DFT results

Crystal  Symmetry  System  Functional  Remark  Result
ZnGeO3  Pnma  Bi substituting for Ge, 1 in 8  B1WC  doubtful: the moment doesn't fit the electron count, so bands are partly filled on this k-mesh  calculated largest energy gap near the Fermi level 1.276 eV; calculated HOMO-LUMO energy gap ΔE$_{HL}$ 0.000 eV; net spin magnetic moment per cell 0.750 μB; highest spin moment of any atom 0.163 μB
monoclinic Hf$_3$Zr$_2$S$_9$Te  Cm, No. 8  2D sheet, 2L  r2SCAN+D3(BJ)  doubtful  E$_{vac}$ − E$_{VBM}$ 5.5 eV
tetragonal In$_4$GaAs$_5$  I-4, No. 82  -  PET-MAD-S 1.6 (machine-learned potential)  -  lowest Γ-point phonon frequency excluding acoustic modes (imaginary reported as negative) 65.02 cm^-1
Pd8AgZn2  C2/m  neutral Pd vacancy (site 2 of 4), 33-atom cell, from the pure elements  PET-MAD-S 1.6 (machine-learned potential)  -  E$_{form}$ 1.1 eV
TaNb2Mo3  Cmmm  (010) surface, 9.2 Å film  HSE06  -  electron work function 4.7 eV
rhombohedral CdSe  R3m, No. 160  neutral Li in an interstitial position (Li$_{\mathrm{i}}$), 24-atom supercell, Se-rich conditions  HSE06  doubtful: it includes the strain energy of another functional's geometry  E$_{form}$ 0.2 eV
orthorhombic MgPdGa  Pnma, No. 62  (100) facet, 11.6 Å thin film  HSE06  -  electron work function 3.7 eV
monoclinic KAs$_2$  C2/m, No. 12  (110) facet, 13.7 Å thin film  HISS  -  calculated minimum direct band gap 1.267 eV